DFT results

r2SCAN+rVV10 gives the reaction N2H4(g) → N2H3* + H* (dissociative adsorption; N2H3 goes to the Ga adatom and H to the N rest atom) at an adatom and the nearest rest atom (bare Ga and bare N) on Ga-adatom-stabilized clean GaN(000-1)-(2×2) surface (surface supercell of 1.05 nm²) a N-Ga bond length of the newly formed bond in the product of 1.85 Å and a H-N bond length of the newly formed bond in the product of 1.02 Å.